When MnMoV2 (Immm, orthorhombic) is calculated with mBEEF (remark: doubtful: it includes the strain energy of another functional's geometry), the E_form is -0.05 eV per atom.